molybdenum diselenide, atomically thin sheet, +3% biaxial strain in its plane; PET-OMAD-S (machine-learned potential) (remark: without LO-TO splitting); top zone-centre optical mode: 342 cm⁻¹
PtSb (No. 194), on the lattice of PtBi; PBE (remark: without LO-TO splitting); top zone-centre optical mode: 154 cm⁻¹
ordered ZrS1.5Se0.5 (No. 8); GFN1-xTB (tight binding) (remark: doubtful: it relaxed to a cell whose proportions differ from the given one's by over 8%); calculated direct band gap: 0.191 eV
double perovskite Cs2CuBiCl6 (Fm-3m), at 4 GPa; PBEsol; unit-cell edge length a: 10.06 Å; ρ_calc: 4.899 g cm⁻³; average nearest-neighbor distance: 2.640 Å; minimum first-shell distance around Cl: 2.375 Å; longest Cl bond length in the first coordination shell: 2.655 Å; relative change in volume ΔV/V0: -8.549 %